Calculated properties

Compound; System; Method; Remark; Quadrupole coupling C_Q of ⁷¹Ga [MHz]; Field-gradient asymmetry η
a-InGaZnO4; "Ga atom (with a share of the trapped electrons; neighbours O at 1.89, 1.93 and 1.93 Å; nearest metal In at 2.64 Å; 3.13 Å from the defect) at interstitial H (charge -1; as a hydroxyl; nearest metals Ga at 2.4 Å, Zn at 2.6 Å, In at 2.8 Å, Ga at 3.1 Å and Zn at 3.3 Å)"; HSE06 on r2SCAN geometries; "such values missed their lab check; a learned potential made the glass; metals trap two of the electrons, and in HSE06 such forms are almost never as stable as charge +1; includes a lasting rearrangement of the glass"; -20.1; 0.57